DFT results

We ran MACE-MPA-0 (machine-learned potential) on LiLaIn6 (P4/mmm) (+1% uniaxial strain along [110]) and found that its energy relative to the unstrained cell is 0.362 meV/atom and its uniaxial stress, positive in tension is 0.450 GPa.
We ran DFT-r2SCAN on hexagonal GaMn₃ (remark: not the ground state; doubtful: it includes the strain energy of another functional's geometry) and found that its formation energy is 0.08 eV/atom.
When GaIn₂Sb₂As (Imm2) is calculated with DFT-r2SCAN, the bulk modulus is 50 GPa.
When MoWS₂Se₂ (P-6m2) is calculated with GFN1-xTB (tight binding), the bulk modulus is 54 GPa.
We ran rSCAN on Ge₃Sn (P-4m2) ((100)-plane biaxial strain: +1%) and found that its volume is 26.3 Å³/atom.
We ran DFT-PBEsol on Nb₄CN₂ (I4/mmm) and found that its density of states within about 0.2 eV of the Fermi level is 0.471 states/eV per atom.
When SnSi₂Ge₃ (Imm2) (-0.5% [001] uniaxial strain) is calculated with DFT-r2SCAN, the lowest optical phonon at the zone centre (negative if imaginary) is 73.18 cm⁻¹.
When fct iron platinum is calculated with DFT-PBEsol, the longitudinal speed of sound in a polycrystal is 4.952 km/s, the transverse speed of sound in a polycrystal is 2.664 km/s and the elastic Debye temperature is 372.8 K. In the lab, FePt (L1_0, P4/mmm) shows a Debye temperature of 340 K (correlated Debye model).
We ran DFT-r2SCAN on the tin calcium hafnium oxide SnCaHf₂O₆ (Amm2) and found that its hole mass (harmonic mean over directions) is 1.642 m_e.
We ran HSE06@PBE on ZnMgSi₂O₆ (R3) and found that its calculated band gap is 6.63 eV.
We ran DFT-PBEsol on In₃N₂As (Imm2) ((001)-plane biaxial strain: +2%) and found that its lattice constant a is 3.808 Å, its lattice constant b is 11.59 Å, its lattice constant c is 5.205 Å, its density is 6.466 g/cm³, its mean distance to the nearest neighbour is 2.246 Å and its shortest distance from As to its first shell of neighbours is 2.582 Å.
We ran PBEsol+D3 on the gallium aluminum phosphide Ga₇AlP₈ (P-4m2) ((001)-plane biaxial strain: -2.4%) and found that its calculated smallest direct gap is 1.515 eV.
When CSi11 (Cm) is calculated with DFT-PBE, the formation energy is 0.12 eV/atom.
We ran DFT-PBEsol on Ge3N4 (I-43d) (remark: doubtful) and found that its hole mass (harmonic mean over directions) is 1.536 m_e.
We ran DFT-PBE on the lead tin sulfide Pb₆SnS₇ (R-3m) (pressure: 3 GPa) and found that its lattice constant a is 4.161 Å, its lattice constant c is 71.34 Å, its density is 7.388 g/cm³, its mean distance to the nearest neighbour is 2.936 Å, its shortest distance from Pb to its first shell of neighbours is 2.949 Å and its longest distance from Pb to its first shell of neighbours is 2.957 Å.
When CuTaCo₂ intermetallic (P4/mmm) (in the TiTaCo₂ lattice) is calculated with DFT-PBE, the resistivity times mean free path, ρλ (mean over directions) is 7.955 10⁻¹⁶ Ω m², the resistivity times mean free path, ρλ (in the basal plane) is 8.308 10⁻¹⁶ Ω m² and the resistivity times mean free path, ρλ (along c) is 7.332 10⁻¹⁶ Ω m².
We ran MACE-MPA-0 (machine-learned potential) on RePdAgIn intermetallic (F-43m) (in the MnPdAgIn lattice) and found that its lowest optical phonon at the zone centre (negative if imaginary) is 75.59 cm⁻¹.
We ran rVV10 on ZnGe₂HfO₅ (P3m1) and found that its lattice constant a is 3.250 Å, its lattice constant c is 14.97 Å, its density is 5.687 g/cm³ and its mean distance to the nearest neighbour is 2.046 Å.
We ran PET-OMat-S (machine-learned potential) on the lanthanum yttrium aluminum oxide LaYAl₂O₆ (R32) ((0001)-plane biaxial strain: +2.4%) and found that its energy relative to the unstrained cell is 16.24 meV/atom and its mean in-plane stress, positive in tension is 9.701 GPa.
When MgZnO2 (Ima2) (+1.5% uniaxial strain along [010]) is calculated with DFT-PBEsol, the volume is 11.9 Å³/atom.
When GeSi₂O₆ (C222) is calculated with PBE0@PBE, the calculated smallest direct gap is 7.374 eV.
When Al₂PAs (F-43m) is calculated with DFT-HSE06 (remark: doubtful: it includes the strain energy of another functional's geometry), the energy relative to the R3m order is -0.003 meV/atom.
When RuFeAl₂ intermetallic (P4/mmm) is calculated with DFT-r2SCAN, the density of states within about 0.2 eV of the Fermi level is 0.760 states/eV per atom, the mean Fermi velocity is 3.620 10⁵ m/s and the spin polarisation near the Fermi level is -56.93 %.
We ran DFT-PBEsol on the titanium tin oxide TiSnO₄ (F-43m) and found that its static dielectric constant is 4.8.
When ThIr₅ intermetallic (P6/mmm) is calculated with DFT-r2SCAN, the calculated band gap is 0.00 eV. Experiment gives ThIr5 (P6/mmm) a band gap of 0 eV (D2_d, a metal, no gap).
When the platinum cobalt silicide PtCo₂Si₃ (P4/mmm) is calculated with DFT-r2SCAN (remark: doubtful: it includes the strain energy of another functional's geometry), the formation energy is -0.24 eV/atom.
We ran CHGNet 0.3.0 (machine-learned potential) on La2FeAlO6 (P4/mmm) and found that its lowest optical phonon at the zone centre (negative if imaginary) is -89.15 cm⁻¹.
When TiPtS4 (P2/m) is calculated with DFT-PBE (remark: doubtful: the gap is so narrow that the bands may be inverted), the hole mass (harmonic mean over directions) is 0.414 m_e.
When the strontium titanium oxide SrTi₃O₆ (P4/mmm) is calculated with MACE-MPA-0 (machine-learned potential), the volume is 11.9 Å³/atom.
When W₅GeSi₉ (Imm2) (-1.2% [010] uniaxial strain) is calculated with DFT-PBE, the density of states within about 0.4 eV of the Fermi level is 0.145 states/eV per atom.
We ran DFT-PBEsol on the indium gallium aluminum sulfide InGaAl₂S₆ (R3) and found that its volume is 18.5 Å³/atom.
We ran DFT-r2SCAN on the titanium hafnium nitride Ti₃Hf₃N₈ (Imm2) and found that its formation energy is -1.69 eV/atom.